r2SCAN+D4 predicts that a (001)-oriented PbFCl-type LaSF surface has a surface energy γ of 0.7 J/m^2. r2SCAN predicts that a (001)-oriented NaHf4Os3Au2 surface (space group P4/mmm) (another termination) has a surface energy γ of 0.8 J/m^2. r2SCAN+rVV10 predicts that the (001) surface of BiIrTe (space group P21/c) has a surface energy γ of 1.0 J/m^2. r2SCAN predicts that a (101)-oriented B27 YCu surface has a surface energy γ of 1.2 J/m^2. r2SCAN gives a (101)-oriented YPd2Si surface (space group Pnma) a surface energy γ of 1.4 J/m^2. PBE gives a (100)-oriented Rb3Cu8S6 surface (space group C2/m) a surface energy γ of 0.2 J/m^2. r2SCAN gives a (101)-oriented Sc2Au surface (space group Pnma) a surface energy γ of 1.5 J/m^2. r2SCAN predicts that a (101)-oriented ThOsSi3 surface (space group I4mm) has a surface energy γ of 1.7 J/m^2. r2SCAN+rVV10 gives a (112)-oriented ThPtGe2Si surface (space group I4mm) a surface energy γ of 1.0 J/m^2. r2SCAN+rVV10 gives a (011)-oriented CaAu2 surface (space group Imma) a surface energy γ of 0.9 J/m^2. r2SCAN+rVV10 predicts that a (111)-oriented ZrP2 surface (space group Pnma) has a surface energy γ of 1.4 J/m^2. r2SCAN gives a (011)-oriented Nb3Ru2CuSn3 surface (space group Imm2) (remark: may be polar) a surface energy γ of 2.0 J/m^2. r2SCAN predicts that a (110)-oriented CsCl-type RhBe surface has a surface energy γ of 2.4 J/m^2. r2SCAN+rVV10 gives a (0001)-oriented Hf2Se surface (space group P-3m1) (another termination) a surface energy γ of 1.9 J/m^2. r2SCAN+rVV10 gives a (10-1)-oriented CdTeO4 surface (space group P21/c) a surface energy γ of 1.3 J/m^2. r2SCAN+rVV10 gives a (010)-oriented LuPS4 surface (space group P-1) a surface energy γ of 0.2 J/m^2. r2SCAN gives a (010)-oriented LaNi4Al surface (space group Cmmm) (non-spin-polarized) a surface energy γ of 1.8 J/m^2. r2SCAN predicts that a (111)-oriented Li2NiO3 surface (space group C2/m) (non-spin-polarized) has a surface energy γ of 1.7 J/m^2. r2SCAN+rVV10 gives a (0001)-oriented LaH2 surface (space group P63mc) a surface energy γ of 0.6 J/m^2. r2SCAN+rVV10 predicts that the (001) surface of CsAcBe4N4 (space group P4/nbm) (another cut) (remark: may be polar) has a surface energy γ of 0.9 J/m^2. PBE gives a (010)-oriented LuAsTe surface (space group Cmcm) a surface energy γ of 0.0 J/m^2. r2SCAN+rVV10 predicts that the (110) surface of YbC2 (space group I4/mmm) has a surface energy γ of 0.9 J/m^2. r2SCAN+rVV10 gives a (110)-oriented BaGa2SiTe6 surface (space group I422) a surface energy γ of 0.3 J/m^2. r2SCAN+rVV10 gives the (100) surface of CuAcO2 (space group Pnma) a surface energy γ of 0.8 J/m^2.